Relaxed structures from a DFT study of Ge on Mg's site in MgZn3Se4 (P-43m)

They can include metastable forms and reference structures, such as a clean host or a free molecule. Learned potentials proposed many of the starting structures, and made any amorphous part.

A periodic cell (GeMg5Se24Zn18, charge +2), relaxed in r2SCAN:
48
Lattice="-5.7376 -5.7376 5.7376 -5.7376 5.7376 5.7376 -5.7376 0 -11.4751" pbc="T T T"
Se -7.228 1.495 -7.178
Zn -8.569 -2.84 -5.814
Mg -5.753 0.004 -5.691
Zn -8.577 2.864 -5.644
Se -10.08 -4.333 -4.352
Se -7.242 -1.5 -4.27
Se -10.001 1.453 -4.276
Se -12.965 -1.455 -4.243
Zn -2.901 -0.088 -2.901
Zn -8.598 -0.013 -2.855
Zn -11.372 2.861 -2.859
Zn -11.54 -2.841 -2.833
Zn -5.732 2.851 -2.848
Se -7.225 -4.279 -1.512
Se -9.995 -1.515 -1.495
Se -4.307 -1.456 -1.469
Se -12.91 1.501 -1.505
Se -7.217 1.467 -1.467
Se -15.808 -1.373 -1.396
Se -10.021 4.288 -1.447
Zn -8.605 -2.906 -0.004
Mg -11.436 -0.002 -0.032
Mg -5.777 -0.001 0.029
Zn -8.606 2.861 -0.002
Se -1.392 -1.371 1.389
Se -7.191 4.29 1.442
Se -9.985 -4.278 1.505
Se -12.909 -1.457 1.464
Se -7.216 -1.519 1.491
Se -9.994 1.465 1.462
Se -4.298 1.501 1.502
Zn -5.669 -2.846 2.823
Zn -8.611 -0.012 2.849
Zn -11.478 2.849 2.841
Zn -14.312 -0.087 2.897
Zn -2.89 0.085 2.891
Zn -5.829 2.874 2.856
Se -4.248 -1.458 4.238
Se -7.134 -4.334 4.348
Se -9.97 -1.498 4.264
Se -7.206 1.458 4.266
Zn -8.624 2.877 5.63
Ge -5.735 -5.721 5.735
Mg -11.458 0.005 5.687
Mg -5.738 -0.007 5.734
Zn -8.645 -2.837 5.809
Se -9.978 1.502 7.162
Zn -8.582 0.095 8.573

A periodic cell (GeMg5Se24Zn18), relaxed in r2SCAN:
48
Lattice="-5.7376 -5.7376 5.7376 -5.7376 5.7376 5.7376 -5.7376 0 -11.4751" pbc="T T T"
Se -7.186 1.466 -7.228
Mg -5.718 0.011 -5.759
Zn -8.566 -2.832 -5.748
Mg -11.465 0.017 -5.745
Zn -8.574 2.848 -5.737
Se -7.171 -1.442 -4.271
Se -9.997 1.476 -4.27
Se -9.905 -4.161 -4.18
Zn -14.323 0.004 -2.886
Zn -8.591 0.006 -2.88
Zn -2.892 0 -2.91
Zn -11.46 2.856 -2.85
Zn -11.471 -2.821 -2.849
Se -7.183 -4.246 -1.46
Se -4.262 -1.46 -1.483
Se -9.995 -1.429 -1.458
Se -12.94 1.465 -1.461
Se -7.195 1.485 -1.489
Se -9.988 4.271 -1.473
Zn -8.589 -2.843 -0.014
Mg -11.47 0.014 0.016
Mg -5.728 0.016 -0.032
Zn -8.596 2.864 -0.01
Se -10.005 -4.245 1.432
Se -7.195 -1.432 1.443
Se -4.256 1.463 1.445
Se -12.94 -1.464 1.468
Se -9.994 1.478 1.466
Se -7.206 4.271 1.458
Zn -5.724 -2.831 2.832
Zn -5.74 2.848 2.834
Zn -11.46 -2.862 2.854
Zn -14.311 0.005 2.89
Zn -8.597 0.003 2.86
Zn -2.877 0 2.873
Zn -11.46 2.872 2.859
Se -7.299 -4.163 4.162
Se -4.19 4.183 4.188
Se -4.27 -1.463 4.272
Se -10.024 -1.435 4.255
Se -7.201 1.473 4.259
Ge -5.73 -5.708 5.725
Zn -8.631 -2.827 5.73
Mg -11.48 0.013 5.743
Zn -8.623 2.855 5.717
Se -7.192 -1.458 7.186
Se -10.006 1.467 7.207
Se -7.269 4.19 7.266

A periodic cell (GeMg5Se24Zn18, charge -2), relaxed in r2SCAN:
48
Lattice="-5.7376 -5.7376 5.7376 -5.7376 5.7376 5.7376 -5.7376 0 -11.4751" pbc="T T T"
Zn -8.572 -0.016 -8.54
Se -7.21 1.488 -7.166
Zn -8.71 -2.89 -5.682
Mg -5.737 0.049 -5.676
Zn -8.629 2.879 -5.707
Se -10.067 -4.275 -4.251
Se -7.259 -1.465 -4.289
Se -12.98 -1.439 -4.216
Se -10.039 1.465 -4.233
Se -13.067 4.028 -3.973
Zn -11.464 -2.88 -2.879
Zn -8.617 -0.01 -2.859
Zn -11.473 2.778 -2.705
Zn -2.314 -0.486 -2.317
Se -4.446 -1.541 -1.549
Se -10.038 -1.444 -1.461
Se -7.233 1.496 -1.495
Se -7.279 -4.274 -1.442
Se -13.013 1.401 -1.362
Se -10.032 4.268 -1.402
Mg -5.738 0.011 -0.088
Zn -8.688 -2.873 0.043
Mg -11.528 -0.055 0.044
Zn -8.624 2.854 0.015
Se -4.135 1.372 1.345
Se -7.218 -1.399 1.386
Se -7.126 4.174 1.415
Se -9.999 -4.282 1.494
Se -13.012 -1.464 1.527
Se -10.047 1.446 1.455
Zn -5.631 -2.816 2.731
Zn -5.614 2.725 2.725
Zn -11.449 -2.888 2.812
Zn -8.639 -0.041 2.848
Zn -11.591 2.804 2.826
Zn -14.441 0.054 2.882
Se -7.354 -3.934 3.994
Se -7.141 1.407 4.16
Se -4.254 4.147 4.189
Se -10.09 -1.405 4.27
Se -4.307 -1.433 4.303
Zn -7.994 3.466 5.184
Ge -6.249 5.448 5.417
Zn -8.588 -2.767 5.696
Mg -5.789 0.001 5.771
Mg -11.491 0.083 5.793
Se -9.957 1.505 7.141
Zn -8.722 0.054 8.607

A periodic cell (GeMg5Se24Zn18, charge -4), relaxed in r2SCAN with forces of up to 0.12 eV/Å left:
48
Lattice="-5.7376 -5.7376 5.7376 -5.7376 5.7376 5.7376 -5.7376 0 -11.4751" pbc="T T T"
Zn -8.537 -0.107 -8.645
Se -9.957 -1.437 -7.17
Se -7.214 1.437 -7.194
Se -9.951 4.165 -7.163
Zn -9.647 -3.794 -6.22
Mg -5.799 -0.031 -5.689
Zn -8.623 2.796 -5.723
Se -12.817 -1.521 -4.254
Se -7.26 -1.492 -4.256
Se -10.042 1.447 -4.213
Se -12.845 4.2 -4.234
Se -10.035 -4.433 -3.949
Zn -5.734 -2.698 -2.85
Zn -14.315 -0.2 -2.878
Zn -8.525 0.007 -2.881
Zn -11.382 -2.855 -2.759
Zn -11.558 2.82 -2.776
Zn -2.14 -0.185 -2.317
Se -7.16 1.588 -1.554
Se -7.189 -4.099 -1.38
Se -4.14 -1.429 -1.442
Se -10.039 -1.314 -1.428
Se -13.093 1.401 -1.429
Se -10.006 4.238 -1.406
Mg -5.654 0.136 -0.125
Zn -8.577 2.87 0.003
Zn -8.667 -2.708 0.063
Mg -11.549 0.081 0.058
Se -10.103 -4.203 1.319
Se -7.21 -1.196 1.267
Se -4.147 1.437 1.449
Se -13.017 -1.427 1.453
Se -10.055 1.584 1.46
Se -7.122 4.233 1.46
Zn -11.402 -2.747 2.737
Zn -8.649 0.024 2.786
Zn -5.61 2.832 2.858
Zn -14.23 0.031 3.034
Zn -5.494 -3.332 3.303
Se -7.862 -3.397 3.575
Se -10.178 -1.239 4.163
Se -7.198 1.477 4.24
Ge -6.255 -5.136 5.068
Mg -5.734 -0.007 5.698
Mg -11.517 0.091 5.74
Zn -8.539 2.874 5.823
Zn -7.802 -3.552 6.056
Se -9.929 1.387 7.217

A periodic cell (GeMg5Se24Zn18, charge -3, atomic moments summing to 0.5 μB), relaxed in r2SCAN with forces of up to 0.11 eV/Å left:
48
Lattice="-5.7376 -5.7376 5.7376 -5.7376 5.7376 5.7376 -5.7376 0 -11.4751" pbc="T T T"
Zn -8.501 -0.095 -8.643
Se -9.962 -1.394 -7.192
Se -7.223 1.47 -7.196
Se -9.981 4.216 -7.165
Zn -9.493 -3.671 -6.246
Mg -11.457 0.018 -5.749
Mg -5.825 -0.011 -5.676
Zn -8.625 2.833 -5.705
Se -12.833 -1.547 -4.29
Se -7.267 -1.491 -4.249
Se -10.028 1.471 -4.204
Se -12.837 4.213 -4.241
Se -10.086 -4.415 -4.035
Zn -5.744 -2.726 -2.862
Zn -8.522 0.016 -2.868
Zn -11.395 -2.851 -2.767
Zn -11.538 2.848 -2.782
Zn -2.277 -0.222 -2.352
Se -13.051 1.381 -1.47
Se -7.17 1.597 -1.525
Se -7.223 -4.131 -1.41
Se -4.161 -1.463 -1.402
Se -10.038 -1.327 -1.439
Se -10.02 4.252 -1.381
Mg -5.688 0.116 -0.107
Zn -8.59 2.868 0.036
Zn -8.675 -2.721 0.059
Mg -11.536 0.068 0.06
Se -10.124 -4.19 1.335
Se -7.191 -1.256 1.306
Se -13.013 -1.411 1.478
Se -4.156 1.418 1.453
Se -10.045 1.551 1.487
Se -7.112 4.237 1.49
Zn -11.398 -2.73 2.785
Zn -8.632 -0.004 2.804
Zn -5.612 2.822 2.875
Zn -14.309 0.016 3.006
Zn -5.443 -3.308 3.289
Se -7.836 -3.555 3.535
Se -10.094 -1.302 4.24
Se -7.186 1.473 4.247
Ge -6.077 -5.113 5.095
Mg -11.519 0.083 5.715
Zn -8.52 2.854 5.84
Zn -7.982 -3.46 5.947
Se -9.93 1.382 7.2
Zn -8.581 -0.194 8.567

A periodic cell (GeMg5Se24Zn18, charge -1, atomic moments summing to 0.5 μB), relaxed in r2SCAN:
48
Lattice="-5.7376 -5.7376 5.7376 -5.7376 5.7376 5.7376 -5.7376 0 -11.4751" pbc="T T T"
Se -7.277 -1.602 -9.745
Zn -8.608 0.028 -8.529
Se -10.015 -1.449 -7.167
Se -7.172 1.476 -7.176
Zn -8.693 -2.942 -5.665
Mg -11.485 0.009 -5.723
Mg -5.745 -0.028 -5.723
Zn -8.56 2.862 -5.696
Se -10.139 -4.386 -4.38
Se -12.925 -1.457 -4.252
Se -7.234 -1.49 -4.267
Se -10.006 1.477 -4.247
Zn -11.414 -2.942 -2.933
Zn -5.754 -2.869 -2.867
Zn -14.314 0.041 -2.882
Zn -8.606 -0.007 -2.869
Zn -2.812 0.02 -2.831
Zn -11.435 2.809 -2.737
Se -7.243 -4.258 -1.489
Se -15.599 -1.554 -1.545
Se -10.012 -1.482 -1.49
Se -4.273 -1.47 -1.494
Se -7.203 1.476 -1.479
Se -12.947 1.432 -1.388
Se -9.971 4.273 -1.432
Zn -8.622 -2.869 -0.005
Mg -11.467 -0.046 0.024
Mg -5.714 0.016 -0.04
Zn -8.58 2.87 0.019
Se -7.211 -1.42 1.41
Se -4.231 1.447 1.441
Se -10.018 -4.278 1.458
Se -12.948 -1.459 1.516
Se -10.007 1.472 1.465
Se -7.179 4.275 1.466
Zn -5.678 -2.782 2.801
Zn -14.436 0.074 2.807
Zn -11.461 -2.871 2.865
Zn -8.602 -0.003 2.865
Zn -5.69 2.864 2.857
Se -7.29 -4.013 4.128
Se -7.181 1.455 4.243
Se -10.041 -1.423 4.268
Ge -6.38 5.166 5.189
Mg -11.503 0.044 5.733
Zn -8.512 2.936 5.713
Zn -8.618 -2.794 5.751
Se -9.995 1.485 7.175

A periodic cell (GeMg5Se24Zn18, charge +1, atomic moments summing to 0.7 μB), relaxed in r2SCAN:
48
Lattice="-5.7376 -5.7376 5.7376 -5.7376 5.7376 5.7376 -5.7376 0 -11.4751" pbc="T T T"
Se -7.214 1.48 -7.195
Zn -8.58 -2.854 -5.777
Mg -5.741 0.008 -5.72
Zn -8.589 2.86 -5.689
Se -9.996 -4.259 -4.263
Se -7.214 -1.478 -4.273
Se -10.001 1.458 -4.269
Zn -8.599 -0.014 -2.865
Zn -2.896 -0.046 -2.891
Zn -11.421 2.865 -2.862
Zn -5.733 2.856 -2.861
Zn -11.506 -2.849 -2.846
Se -7.213 -4.268 -1.485
Se -15.737 -1.466 -1.473
Se -10.003 -1.481 -1.476
Se -4.294 -1.462 -1.467
Se -12.924 1.482 -1.486
Se -7.212 1.47 -1.475
Se -10.009 4.282 -1.453
Zn -8.605 -2.883 -0.004
Mg -11.453 0.009 -0.009
Mg -5.759 0.008 0.004
Zn -8.605 2.857 -0.003
Se -7.201 4.281 1.448
Se -9.997 -4.267 1.478
Se -12.917 -1.464 1.461
Se -7.208 -1.483 1.472
Se -1.472 -1.466 1.466
Se -9.998 1.47 1.47
Se -4.285 1.481 1.479
Zn -5.702 -2.85 2.839
Zn -14.315 -0.047 2.884
Zn -8.611 -0.013 2.859
Zn -2.884 0.044 2.881
Zn -11.477 2.856 2.855
Zn -5.785 2.866 2.855
Se -7.215 -4.259 4.257
Se -9.999 -1.476 4.268
Se -4.262 -1.459 4.261
Se -7.207 1.459 4.262
Ge -5.737 -5.722 5.734
Mg -11.47 0.009 5.716
Mg -5.736 0.008 5.734
Zn -8.62 2.862 5.679
Zn -8.632 -2.853 5.768
Se -7.209 -1.46 7.207
Se -9.993 1.481 7.188
Zn -8.585 0.043 8.586

A periodic cell (GeMg5Se24Zn18, charge -1, atomic moments summing to 0.5 μB), relaxed in r2SCAN:
48
Lattice="-5.7376 -5.7376 5.7376 -5.7376 5.7376 5.7376 -5.7376 0 -11.4751" pbc="T T T"
Se -7.206 1.417 -7.213
Mg -5.751 -0.034 -5.751
Zn -8.666 -2.912 -5.744
Zn -8.598 2.784 -5.716
Se -12.925 -1.478 -4.283
Se -7.21 -1.471 -4.257
Se -10.022 1.444 -4.245
Se -9.896 -4.16 -4.039
Zn -5.758 -2.877 -2.855
Zn -8.62 -0.021 -2.859
Zn -2.951 -0.039 -2.896
Zn -11.543 2.91 -2.932
Zn -5.759 2.864 -2.87
Zn -11.51 -2.844 -2.802
Zn -14.356 -0.018 -2.839
Se -4.283 -1.504 -1.461
Se -12.94 1.48 -1.471
Se -7.219 1.463 -1.466
Se -10.014 4.226 -1.454
Se -7.194 -4.26 -1.401
Se -10.023 -1.434 -1.412
Zn -8.622 -2.85 0.033
Mg -11.507 0.027 0.027
Mg -5.753 -0.024 -0.021
Zn -8.615 2.854 0.015
Se -10.061 -4.272 1.44
Se -4.278 1.413 1.444
Se -12.973 -1.473 1.479
Se -7.211 -1.457 1.481
Se -10.016 1.462 1.492
Se -7.216 4.247 1.49
Zn -2.802 -0.082 2.785
Zn -5.731 -2.922 2.922
Zn -8.626 -0.025 2.889
Zn -5.766 2.766 2.855
Zn -14.325 -0.026 2.96
Se -7.439 -4.162 4.151
Se -4.255 -1.455 4.246
Se -4.174 4.061 4.16
Se -10.073 -1.446 4.281
Se -7.241 1.445 4.291
Ge -5.193 -5.172 5.191
Mg -5.723 -0.01 5.721
Zn -8.67 -2.839 5.773
Mg -11.479 0.017 5.798
Zn -8.553 2.918 5.81
Se -7.092 4.349 7.092
Se -9.984 1.475 7.219

A periodic cell (GeMg5Se24Zn18, charge -1, atomic moments summing to 0.5 μB), relaxed in r2SCAN:
48
Lattice="-5.7376 -5.7376 5.7376 -5.7376 5.7376 5.7376 -5.7376 0 -11.4751" pbc="T T T"
Se -9.937 -1.435 -7.202
Se -7.212 1.438 -7.238
Mg -5.756 -0.012 -5.78
Zn -8.578 -2.853 -5.709
Zn -8.602 2.8 -5.726
Se -7.169 -1.452 -4.241
Se -10.016 1.448 -4.247
Se -9.896 -4.173 -4.12
Zn -3.029 -0.063 -2.907
Zn -14.304 -0.05 -2.894
Zn -8.607 -0.008 -2.854
Zn -11.552 2.904 -2.937
Zn -5.755 2.868 -2.861
Zn -11.473 -2.86 -2.824
Se -12.947 1.472 -1.476
Se -10.024 4.229 -1.468
Se -7.241 -4.258 -1.409
Se -4.314 -1.523 -1.44
Se -10.007 -1.438 -1.426
Se -7.212 1.465 -1.45
Mg -11.499 0.021 0.015
Mg -5.78 -0.044 0.022
Zn -8.62 2.859 0.015
Zn -8.595 -2.811 0.074
Se -10.082 -4.258 1.419
Se -12.969 -1.474 1.472
Se -7.144 -1.523 1.549
Se -4.311 1.43 1.473
Se -10.01 1.454 1.494
Se -7.242 4.265 1.497
Zn -2.797 -0.068 2.762
Zn -8.587 -0.056 2.862
Zn -14.344 -0.028 2.924
Zn -11.5 2.827 2.901
Zn -5.772 2.813 2.876
Zn -5.576 -3.123 3.124
Se -7.579 -4.163 4.147
Se -4.175 4.125 4.173
Se -10.094 -1.413 4.28
Se -7.237 1.45 4.281
Ge -5.308 -5.121 5.129
Mg -5.715 0.001 5.707
Zn -8.735 -2.824 5.787
Mg -11.515 0.036 5.791
Zn -8.543 2.92 5.797
Se -7.084 4.357 7.08
Se -7.164 -1.503 7.162
Se -9.95 1.443 7.189

A periodic cell (GeMg11Se48Zn36, charge +2), relaxed in r2SCAN:
96
Lattice="5.7376 11.4751 5.7376 5.7376 5.7376 -11.4751 -5.7376 11.4751 -5.7376" pbc="T T T"
Zn 0.088 14.321 -14.32
Se 1.465 15.755 -12.919
Mg -0.005 11.479 -11.475
Zn -2.832 14.384 -11.493
Zn 2.855 20.069 -11.474
Zn 2.832 8.649 -11.388
Zn 2.885 14.356 -11.444
Mg 0.001 17.225 -11.443
Se 4.27 10.046 -10.009
Se 1.466 12.951 -10.007
Se -1.464 15.757 -9.99
Se 4.271 15.775 -10.001
Se 1.467 18.692 -9.996
Se 4.266 21.466 -10.012
Zn 2.837 5.836 -8.577
Zn -0.018 8.646 -8.568
Zn 5.647 8.644 -8.58
Zn 2.87 11.514 -8.583
Zn -2.839 11.573 -8.639
Zn 0.037 14.381 -8.605
Zn 5.715 14.352 -8.618
Zn 8.568 17.14 -8.642
Zn 2.86 17.226 -8.598
Zn 5.724 20.074 -8.598
Zn 2.876 22.947 -8.625
Se 4.267 7.217 -7.178
Se 1.485 10.019 -7.202
Se 7.203 9.978 -7.242
Se -1.44 12.954 -7.209
Se 4.284 12.959 -7.194
Se 1.47 15.771 -7.184
Se 7.179 15.765 -7.2
Se 4.25 18.703 -7.193
Se 1.473 21.5 -7.221
Se 7.227 21.462 -7.199
Se 4.283 24.448 -7.244
Zn 8.574 14.32 -5.833
Zn -2.841 14.382 -5.829
Mg 0 5.741 -5.741
Zn 2.87 8.643 -5.7
Mg 0.032 11.488 -5.736
Mg 5.766 11.483 -5.749
Zn 2.868 14.352 -5.741
Mg -0.011 17.221 -5.71
Mg 5.7 17.229 -5.732
Zn 2.841 20.099 -5.741
Zn -2.845 8.583 -5.648
Se 10.088 15.831 -4.357
Se 1.468 7.214 -4.271
Se -1.443 10.017 -4.272
Se 4.292 10.033 -4.267
Se -4.343 12.874 -4.344
Se 1.48 12.955 -4.27
Se 7.243 12.981 -4.285
Se -1.504 15.715 -4.272
Se 4.254 15.762 -4.264
Se 7.168 18.701 -4.26
Se 1.453 18.718 -4.232
Se 4.232 21.501 -4.243
Zn 0.085 2.911 -2.903
Zn 2.892 5.776 -2.867
Zn 0.032 8.618 -2.852
Zn 5.734 8.614 -2.869
Zn 2.878 11.489 -2.877
Zn 0.002 14.331 -2.882
Zn 5.734 14.361 -2.896
Zn 2.849 17.209 -2.861
Zn -0.097 20.058 -2.901
Zn -2.837 5.739 -2.836
Zn -2.832 11.397 -2.832
Se 1.466 4.308 -1.467
Se -1.463 7.237 -1.463
Se 4.281 7.221 -1.454
Se 1.475 10.037 -1.466
Se -1.494 12.944 -1.495
Se 4.282 12.965 -1.488
Se 1.463 15.728 -1.471
Se 7.232 15.764 -1.506
Se -1.469 18.654 -1.468
Se 4.231 18.71 -1.453
Se 1.381 21.568 -1.388
Ge 0.001 0.02 0.001
Mg 0.005 5.786 0.005
Zn 2.858 8.615 -0.022
Mg 0.002 11.497 0.002
Mg 5.743 11.492 -0.037
Zn 2.877 14.336 -0.013
Mg 0 17.179 0
Se 4.274 10.028 1.443
Se 7.215 12.963 1.431
Se 1.474 7.236 1.473
Se 1.494 12.953 1.494
Se 4.275 15.724 1.491
Se 1.469 18.651 1.469
Zn 2.846 5.734 2.845
Se 4.341 12.878 4.342

A periodic cell (GeMg11Se48Zn36), relaxed in r2SCAN:
96
Lattice="5.7376 11.4751 5.7376 5.7376 5.7376 -11.4751 -5.7376 11.4751 -5.7376" pbc="T T T"
Se 1.548 18.773 -15.66
Zn 2.896 17.22 -14.313
Se 4.265 12.942 -12.945
Se 1.467 15.746 -12.947
Se 4.288 18.696 -12.923
Se 4.271 24.425 -12.94
Mg -0.001 11.479 -11.472
Mg 5.736 11.475 -11.474
Zn 2.861 14.341 -11.478
Mg -0.003 17.212 -11.475
Mg 5.738 17.204 -11.473
Zn 2.866 20.088 -11.469
Mg 5.737 22.953 -11.474
Se 4.265 10.007 -10.006
Se 1.465 12.946 -10.006
Se 7.205 12.943 -10.006
Se -1.473 15.742 -10.007
Se 4.267 15.737 -10.01
Se 1.467 18.682 -10.009
Se 4.263 21.491 -10.005
Se 7.203 24.425 -10.007
Zn 5.739 8.645 -8.574
Zn 2.863 11.473 -8.61
Zn 8.607 11.478 -8.602
Zn -0.006 14.34 -8.606
Zn 5.731 14.339 -8.605
Zn 2.868 17.206 -8.616
Zn 8.582 17.214 -8.627
Zn 5.726 20.084 -8.613
Zn 2.858 22.947 -8.606
Zn 8.6 22.949 -8.609
Zn 5.735 25.794 -8.582
Se 9.931 18.762 -7.278
Se 4.269 7.209 -7.208
Se 1.465 10.005 -7.208
Se 7.21 10.035 -7.18
Se -1.475 12.945 -7.202
Se 4.263 12.94 -7.207
Se 1.472 15.737 -7.215
Se 7.206 15.741 -7.209
Se 4.272 18.673 -7.214
Se 1.464 21.476 -7.206
Se 7.186 21.498 -7.217
Se 4.255 24.405 -7.187
Mg 0.013 17.215 -5.755
Zn 2.875 20.076 -5.75
Mg 0.002 5.74 -5.736
Zn 2.863 8.602 -5.739
Ge -5.731 11.476 -5.731
Mg -0.003 11.474 -5.737
Mg 5.718 11.479 -5.722
Zn 2.865 14.339 -5.739
Zn 8.585 14.324 -5.736
Zn -2.842 14.38 -5.731
Mg 5.738 17.207 -5.739
Zn 8.576 20.109 -5.74
Se 1.466 7.207 -4.268
Se -1.475 10.009 -4.268
Se 4.258 10 -4.264
Se 1.464 12.944 -4.268
Se 7.184 12.936 -4.258
Se 4.267 15.738 -4.271
Se -1.447 15.773 -4.262
Se 1.478 18.672 -4.291
Se 7.207 18.68 -4.274
Se 4.283 21.472 -4.285
Se 9.926 15.674 -4.187
Zn 2.862 5.734 -2.871
Zn -0.006 8.604 -2.874
Zn 5.733 8.601 -2.869
Zn 2.858 11.469 -2.867
Zn 5.723 14.338 -2.86
Zn 0.003 14.351 -2.87
Zn 2.867 17.209 -2.877
Zn 0 20.059 -2.89
Zn 5.74 20.076 -2.874
Zn 2.892 22.951 -2.897
Zn 8.575 17.215 -2.843
Se 1.466 4.268 -1.469
Se 4.265 7.202 -1.471
Se 1.463 10 -1.469
Se 4.259 12.935 -1.464
Se 7.188 15.734 -1.453
Se 1.468 15.753 -1.473
Se 4.286 18.666 -1.48
Se 1.55 21.407 -1.549
Zn 2.867 8.603 -0.004
Mg 5.734 11.469 0.002
Zn 2.861 14.347 -0.009
Zn 8.597 14.338 0.006
Zn 2.891 20.055 -0.001
Se 4.264 10.004 1.472
Se 7.198 12.941 1.472
Se 1.452 12.953 1.453
Se 4.257 15.76 1.452
Zn 5.732 14.369 2.843

A periodic cell (GeMg11Se48Zn36, charge +1, atomic moments summing to 0.7 μB), relaxed in r2SCAN:
96
Lattice="5.7376 11.4751 5.7376 5.7376 5.7376 -11.4751 -5.7376 11.4751 -5.7376" pbc="T T T"
Zn 0.041 14.323 -14.31
Se 1.468 15.752 -12.934
Mg 0 11.478 -11.471
Zn -2.859 14.349 -11.479
Zn 2.871 14.343 -11.467
Mg -0.003 17.212 -11.456
Zn 2.861 20.074 -11.471
Zn 2.843 8.645 -11.432
Se 4.272 10.022 -10.006
Se 1.467 12.946 -10.008
Se -1.474 15.74 -9.999
Se 4.265 15.749 -10.007
Se 1.465 18.682 -10.004
Se 4.269 21.476 -10.012
Zn 2.845 5.779 -8.571
Zn -0.004 8.611 -8.597
Zn 5.696 8.641 -8.579
Zn -2.834 11.517 -8.628
Zn 2.863 11.487 -8.602
Zn 0.01 14.35 -8.608
Zn 5.725 14.345 -8.613
Zn 2.863 17.211 -8.609
Zn 5.727 20.078 -8.606
Zn 2.87 22.941 -8.616
Se 4.274 7.21 -7.197
Se 1.476 10.002 -7.211
Se 7.205 10.003 -7.208
Se -1.459 12.948 -7.2
Se 4.272 12.947 -7.208
Se 1.471 15.744 -7.203
Se 7.2 15.748 -7.204
Se 4.265 18.682 -7.206
Se 1.47 21.486 -7.212
Se 7.206 21.478 -7.205
Se 4.271 24.421 -7.214
Zn 8.577 14.318 -5.776
Zn -2.841 14.379 -5.779
Mg 0.004 5.74 -5.737
Zn -2.834 8.585 -5.694
Zn 2.866 8.612 -5.727
Mg 0.019 11.475 -5.74
Mg 5.734 11.477 -5.737
Zn 2.869 14.341 -5.741
Mg 0.001 17.214 -5.74
Mg 5.725 17.217 -5.733
Zn 2.864 20.082 -5.748
Se 1.467 7.208 -4.27
Se -1.458 10.014 -4.268
Se 4.272 10.007 -4.266
Se 1.471 12.944 -4.272
Se -4.264 12.956 -4.264
Se 7.21 12.951 -4.27
Se -1.47 15.741 -4.269
Se 4.263 15.748 -4.267
Se 10.002 15.743 -4.26
Se 1.468 18.688 -4.264
Se 7.203 18.687 -4.265
Se 4.262 21.482 -4.265
Zn 0.043 2.907 -2.894
Zn -2.86 5.731 -2.859
Zn 2.873 5.749 -2.874
Zn 0.009 8.605 -2.866
Zn 5.734 8.603 -2.868
Zn 2.866 11.473 -2.874
Zn 0.005 14.336 -2.876
Zn 5.727 14.345 -2.872
Zn 2.859 17.203 -2.867
Zn -0.037 20.057 -2.897
Zn -2.842 11.436 -2.841
Se 1.469 4.285 -1.466
Se -1.472 7.215 -1.472
Se 4.267 7.209 -1.465
Se 1.469 10.012 -1.472
Se -1.472 12.944 -1.472
Se 4.27 12.945 -1.472
Se 1.463 15.738 -1.468
Se 7.21 15.745 -1.475
Se -1.471 18.675 -1.471
Se 4.261 18.684 -1.466
Se 1.479 21.48 -1.472
Ge 0.001 0.005 0.001
Mg 0.001 5.761 0.001
Zn 2.862 8.607 -0.012
Mg 0 11.473 0.001
Mg 5.741 11.479 -0.012
Zn 2.869 14.34 -0.01
Mg 0.002 17.205 0.003
Se 1.472 7.217 1.473
Se 4.271 10.01 1.463
Se 1.472 12.947 1.472
Se 7.21 12.949 1.466
Se 4.27 15.74 1.469
Se 1.473 18.68 1.474
Zn 2.84 11.435 2.841
Zn 2.858 5.73 2.859
Se 4.263 12.958 4.264

A periodic cell (GeMg5Se24Zn18), relaxed in r2SCAN:
48
Lattice="-5.7376 -5.7376 5.7376 -5.7376 5.7376 5.7376 -5.7376 0 -11.4751" pbc="T T T"
Se -7.201 -1.464 -9.932
Zn -8.589 0.062 -8.549
Se -9.964 -1.453 -7.186
Se -7.183 1.52 -7.186
Mg -11.461 -0.003 -5.725
Mg -5.758 -0.009 -5.737
Zn -8.556 2.87 -5.658
Zn -8.674 -2.942 -5.64
Se -10.138 -4.386 -4.392
Se -7.216 -1.478 -4.261
Se -12.917 -1.447 -4.221
Se -9.995 1.473 -4.248
Zn -11.373 -2.933 -2.929
Zn -5.743 -2.872 -2.87
Zn -8.589 -0.006 -2.854
Zn -2.901 0.063 -2.908
Zn -14.294 0.047 -2.845
Zn -11.406 2.881 -2.815
Se -7.219 -4.259 -1.481
Se -9.999 -1.468 -1.476
Se -4.265 -1.462 -1.467
Se -7.194 1.484 -1.464
Se -15.68 -1.458 -1.439
Se -12.928 1.514 -1.448
Se -9.969 4.306 -1.448
Zn -8.594 -2.855 -0.014
Mg -11.469 0.002 -0.01
Mg -5.746 -0.003 -0.005
Zn -8.603 2.869 0.006
Se -10.032 -4.233 1.45
Se -4.242 1.455 1.449
Se -7.193 -1.474 1.483
Se -12.934 -1.42 1.502
Se -9.996 1.47 1.475
Se -7.194 4.279 1.473
Zn -14.423 0.099 2.801
Zn -5.67 2.847 2.84
Zn -11.477 -2.835 2.879
Zn -5.678 -2.826 2.882
Zn -8.595 0.002 2.868
Se -7.197 -4.192 4.286
Se -9.987 -1.456 4.282
Se -7.188 1.473 4.279
Ge -6.624 4.86 4.868
Mg -11.497 0.006 5.713
Zn -8.592 -2.805 5.799
Zn -8.64 2.829 5.79
Se -10.028 1.442 7.228
